First-principles data

| Crystal | System | Theory | Remark | Change in ionisation energy from the bare film (from the bulk band edge, mean of both faces) [eV] |
|---|---|---|---|---|
| a free-standing (101) film of 8 cation layers cut from polar orthorhombic (Pca21) Hf0.5Zr0.5O2 | polar axis c, Hf and Zr in alternate planes, with 3 H2O taken up on each face and 1 × (H⁺ taken off on the positive face and H⁺ added on the negative face) per 37 Å² cell | r²SCAN+rVV10 | not checked against measurements; the bare film is only metastable; sensitive to the arrangement of H | -1.14 |